CsCl-type PbLi, (110)-oriented surface, 12.4 Å film by MACE-MPA-0 (machine-learned potential) → surface energy 0.42 J/m2
PdTe₂ (Pa-3, #205), (001)-oriented surface, 6.6 Å film by PET-MAD-S 1.6 (machine-learned potential) → surface energy 0.18 J/m2
face-centered cubic Ag, (001)-oriented surface, 12.2 Å film by DFT (r2SCAN) → surface energy 0.99 J/m2; vs experiment: Ag (Fm-3m): mean surface energy = 1.14 J/m² (crystal-vapour)
rock-salt HfC (Fm-3m), (001) surface, 9.3 Å film by PET-OMat-S (machine-learned potential) → surface energy 1.74 J/m2; vs experiment: HfC (phase not stated): mean surface energy = 1.825 J/m² (1773 K, multiphase equilibrium)
Zn₄CdSTe₄ (Imm2, #44), (100)-oriented surface, 8.7 Å film by Stillinger-Weber (force field) → surface energy 0.75 J/m2
Pd₂CoMn (Pmmm, #47), (110)-oriented surface, 8.9 Å film by DFT-PBE → surface energy 1.46 J/m2
HfZrO4 (Pmmn), (100) surface, 7.1 Å film by DFT-PBE (remark: doubtful: it includes the strain energy of another functional's geometry) → surface energy 1.06 J/m2
InGaZnO4 (R3m), (11-20) surface, 5.0 Å film by PET-OMat-S (machine-learned potential) → surface energy 1.08 J/m2
CoTa₂ (I4/mcm, #140), (101)-oriented surface, 3.9 Å film by PET-OMat-S (machine-learned potential) → surface energy 2.66 J/m2
Nb₃TaC₄ (R-3m, #166), (11-20)-oriented surface, 4.7 Å film by DFT (r2SCAN) (remark: doubtful: it includes the strain energy of another functional's geometry) → surface energy 3.43 J/m2
PbSnBa₂O₆ (I4/m, #87), (100)-oriented surface, 11.8 Å film by SevenNet-l3i5 (machine-learned potential) → surface energy 0.83 J/m2
RbTlO (P4/nmm), (100) surface, 7.6 Å film by DFT-PBEsol → surface energy 0.13 J/m2
Al₂InN₃ (P3m1, #156), (11-20)-oriented surface, 8.1 Å film by PBE+D3 (remark: doubtful: it includes the strain energy of another functional's geometry) → surface energy 1.89 J/m2
Co₂TaTiSi₂ (Pmn2₁, #31), (100)-oriented surface, 3.6 Å film by DFT-PBE (remark: doubtful: it includes the strain energy of another functional's geometry) → surface energy 2.30 J/m2
AuLi₂P (P6₃/mmc, #194), (0001)-oriented surface, 3.9 Å film by DFT (LDA) (remark: doubtful: it includes the strain energy of another functional's geometry) → surface energy 0.50 J/m2
HfO2 (P42/nmc), (100) surface, 5.3 Å film by DFT (r2SCAN) (remark: doubtful: it includes the strain energy of another functional's geometry) → surface energy 2.05 J/m2
δ′-Al₃Li (Pm-3m, #221), (111)-oriented surface, 14.0 Å film by DFT (r2SCAN) → surface energy 0.83 J/m2
InZnScO₄ (R3m, #160), (11-20)-oriented surface, 6.9 Å film by DFT-PBE → surface energy 0.97 J/m2
IrNbSi (Pnma, #62), (001)-oriented surface, 3.6 Å film by PET-OMAD-S (machine-learned potential) → surface energy 2.60 J/m2
AlScN₂ (R-3m, #166), (11-20)-oriented surface, 4.5 Å film by PET-OMat-S (machine-learned potential) → surface energy 2.76 J/m2
InGaSb2 (Cm), (010) surface, 5.7 Å film by DFT-PBEsol → surface energy 0.28 J/m2
Cr₂Nb₂CN (P4mm, #99), (110)-oriented surface, 8.6 Å film by DFT-PBE (remark: doubtful: it includes the strain energy of another functional's geometry) → surface energy 1.83 J/m2
ZnMgTe₂ (P3m1, #156), (11-20)-oriented surface, 4.4 Å film by PET-MAD-S 1.6 (machine-learned potential) → surface energy 0.28 J/m2
zinc-blende InSb (F-43m), (110) surface, 11.6 Å film by DFT-PBE → surface energy 0.39 J/m2